B at the Ta position in ferroelectric lithium tantalate was studied in DFT-r2SCAN (remark: this charge state isn't settled), where its local moment on the B atom (charge +3, in its PAW sphere) equals 0.00 μB.

Ru at an interstitial site in c-boron nitride (at the lowest point of the migration energy curve) was studied in DFT-r2SCAN (remark: not checked against measurements), where its lowest principal value of the elastic dipole (positive if it expands the crystal) (charge +2, Fermi level at the valence band top) equals 39.1 eV, its middle principal value of the elastic dipole (positive if it expands the crystal) (charge +2, Fermi level at the valence band top) equals 51.9 eV and its highest principal value of the elastic dipole (positive if it expands the crystal) (charge +2, Fermi level at the valence band top) equals 76.8 eV.

the hydrolysis of the Si–O bond of Si(CH3)2F-OSiH3 (a low-k organosilicate cluster model) in aqueous solution (model with 3 extra explicit waters, reacting associatively in pure water) was studied in r2SCAN-D4/SMD//B3LYP-D4 (remark: this method missed its lab check; in ωB97M-V/SMD it lies below a neighboring minimum, so is no barrier from that side), where its Gibbs energy of the second transition state relative to the separated reactants (Si-O breaks and H transfer, 25 °C) equals 81.2 kJ/mol.

the gas-phase dissociation GeMe(NH2)⁺ → Ge(NH2)⁺ + CH3 was studied in ωB97M-V//ωB97X-D3(BJ) (remark: not checked against measurements), where its dissociation energy at 0 K equals 1.34 eV.

Within r2SCAN+rVV10, coherently strained Nb on Pt(111) (2 ML thick) (remark: the slab's magnetism may be an artefact) is found to have a work function of 5.08 eV, a shortest distance from the first layer to substrate Pt of 2.75 Å, a Bader charge per atom of the first layer of 0.52 e, a magnitude of the top layer's Hirshfeld spin moment per atom of 0.00 μB and a top layer's d-band centre relative to the Fermi level of 0.86 eV.

the N-terminated (111) interface of NaCl-structure TiN with (111)-oriented FCC Rh (written bottom/top, 7:9 surface unit cells matched, mismatch strain up to 0.9%, each crystal twisted by 19° from the previous one (close-packed rows)) was studied in RPBE (remark: the same calculation in r2SCAN missed its lab check; an idealized interface), where its work of adhesion (between the lower TiN and the upper Rh) equals 1.25 J/m².

Within HISS, missing oxygen atom in amorphous Ga-Zn oxide with an Ga-to-Zn atomic ratio of 2:1 (simulation cell of 168 atoms, sample ID 1) (remark: a learned potential made the glass; not checked against measurements) is found to have a long-range migration barrier from the deepest site (charge +2) of 2.35 eV.

The reaction O-H* + Mo(PhEt)2 → O-Mo(PhEt)(PhEt·H)* (Mo(PhEt)2 = bis(ethylbenzene)molybdenum) at a full inhibitor layer of trimethoxy(propyl)silane (bound by Si(nPr)(OMe)3 + H* → SiC5H13O2* + CH4O; 2.8 per nm²) on amorphous SiO2 with 4.1 OH per nm² (1.45 nm² cell) was studied in optB88-vdW//r2SCAN+rVV10 (remark: not checked against measurements; one patch of a glass that a learned potential made; the slab has a lower form), where its reaction energy (from the separated reactants to the adsorbed products) equals 2.02 eV.